DFT results

Crystal & Space group & Case & Functional & Remark & Substitution energy E$_{sub}$ [eV] \\
\hline
δ-HfN & - & Lu$_{\mathrm{Hf}}$, substituted fraction x = 1/27 & r2SCAN+SOC & doubtful: it includes the strain energy of another functional's geometry & -0.5 \\
Bi$_3$SbSe$_3$Te$_3$ & Cm & Hf$_{\mathrm{Bi}}$ (site 2 of 3), substituted fraction x = 1/9 & rVV10 & - & -1.4 \\
FeRbS$_2$O$_8$ & P$\bar{3}$ & N$_{\mathrm{O}}$ (4-fold site), substituted fraction x = 1/24 & PBEsol & not the ground state & 5.3 \\
RhFe$_4$Nb & F$\bar{4}$3m & Mn$_{\mathrm{Nb}}$, substituted fraction x = 1/4 & r2SCAN & doubtful & 0.7 \\
TiSi$_3$TaC$_5$ & P3m1 & B$_{\mathrm{C}}$ (site 2 of 5), substituted fraction x = 1/20 & PBEsol & - & 1.3 \\
orthorhombic Ti2WMoSe8 & Imm2, No. 44 & arsenic substituting for selenium (site 3 of 4), 1 of 16 replaced & HSE06+D3(BJ) & doubtful: it includes the strain energy of another functional's geometry & 2.1 \\
ZnLaMg$_2$P$_3$ & P6$_3$/mmc & As$_{\mathrm{P}}$ (3-fold site), substituted fraction x = 1/18 & HSE06 & - & 0.0 \\
Sn$_3$Pd$_{12}$Ca & P4/mmm & Ga$_{\mathrm{Sn}}$ (site 2 of 2), substituted fraction x = 1/6 & r2SCAN & - & 0.3 \\
Cu2Al3 & P-3m1 & Pb substituting for Cu, 1 in 12 & PET-OMat-S (machine-learned potential) & - & 3.3 \\
delta′-NbN & P63/mmc & Hf substituting for Nb, 1 in 18 & r2SCAN & doubtful & -1.0 \\
AlScLa$_2$O$_6$ & P2$_1$/c & Lu$_{\mathrm{Sc}}$, substituted fraction x = 1/4 & PBEsol & - & 0.7 \\
CaY2Au2CuIn3 & Cm & Li substituting for Au, 1 in 6 & PBEsol & - & 1.5 \\
ZnHg$_4$SeTe$_4$ & I$\bar{4}$ & Cd$_{\mathrm{Hg}}$, substituted fraction x = 1/12 & LDA & doubtful: it includes the strain energy of another functional's geometry & -0.5 \\
SnZnCu$_4$ & F$\bar{4}$3m & Ga$_{\mathrm{Sn}}$, substituted fraction x = 1/4 & r2SCAN & doubtful & 0.2 \\
AlW$_6$Ta & P4/mmm & Ge$_{\mathrm{Al}}$, substituted fraction x = 1/4 & MACE-MPA-0 (machine-learned potential) & - & 0.8 \\
InPd$_3$La$_2$Si$_4$ & P$\bar{4}$m2 & Ag$_{\mathrm{Pd}}$ (5-fold site), substituted fraction x = 1/12 & HSE06 & - & 2.2 \\
NbRh & P4/mmm & Mn substituting for Nb, 1 in 16 & r2SCAN & - & 0.8 \\
RuTa$_2$ & P$\bar{3}$m1 & Nb$_{\mathrm{Ta}}$ (next to 5 Ru and 3 Ta), substituted fraction x = 1/24 & PBEsol & - & 0.2 \\
AlGa$_5$InAs$_7$ & Cm & Se$_{\mathrm{As}}$ (site 7 of 7), substituted fraction x = 1/21 & TM & doubtful: it includes the strain energy of another functional's geometry & 0.6 \\
Zn$_3$CdS$_2$Se$_2$ & Cm & In$_{\mathrm{Cd}}$, substituted fraction x = 1/4 & HSE06 & doubtful: it includes the strain energy of another functional's geometry & 1.6 \\
CaPd2Sb & Pnma & Zr substituting for Ca, 1 in 8 & r2SCAN & - & 0.9 \\
SnPbLi$_2$S$_2$Se$_2$ & C2 & O$_{\mathrm{S}}$, substituted fraction x = 1/8 & SevenNet-0 (machine-learned potential) & - & -1.4 \\
Cu$_4$AuLa & F$\bar{4}$3m & Ag$_{\mathrm{Au}}$, substituted fraction x = 1/4 & HSE06 & - & 0.7 \\
MgPt5P & P4/mmm & Sb substituting for P, 1 in 4 & HSE06 & doubtful: it includes the strain energy of another functional's geometry & 1.5 \\
NiBa$_3$O$_4$ & R$\bar{3}$c & Co$_{\mathrm{Ni}}$, substituted fraction x = 1/4 & r2SCAN+rVV10 & doubtful: the run may have ended in a false, metastable or unconverged electronic or spin state & -0.1 \\
2H-WTe$_2$ & - & Pt$_{\mathrm{W}}$, substituted fraction x = 1/8 & HSE06 & doubtful: it includes the strain energy of another functional's geometry & 1.2 \\
skutterudite RhAs$_3$ & - & Ru$_{\mathrm{Rh}}$, substituted fraction x = 1/8 & r2SCAN & - & 0.7 \\
Ga$_8$Ni$_4$Ca & C2/m & Ge$_{\mathrm{Ga}}$ (site 3 of 4), substituted fraction x = 1/16 & LDA & doubtful: it includes the strain energy of another functional's geometry & 0.6 \\
CuBaSi$_2$P$_3$ & P2$_1$/m & Na$_{\mathrm{Ba}}$, substituted fraction x = 1/6 & r2SCAN+SOC & doubtful: it includes the strain energy of another functional's geometry & 2.7 \\
Ba2RuZnN & P4/mmm & F substituting for N, 1 in 6 & GAM & doubtful: it includes the strain energy of another functional's geometry & -3.4 \\
AlB2-type TaB$_2$ & - & Ca$_{\mathrm{Ta}}$, substituted fraction x = 1/24 & PET-MAD-S 1.6 (machine-learned potential) & - & 0.8 \\
1T-TiS$_2$ & - & I$_{\mathrm{S}}$, substituted fraction x = 1/18 & r2SCAN+D3(BJ) & - & 0.5 \\